InYO2 (R-3m) / r²SCAN / lowest zone-center optical phonon frequency (negative if imaginary) 66.22 cm-1
NbMo3 (P42/mmc) / optB88-vdW / V/N 16.6 Å³/atom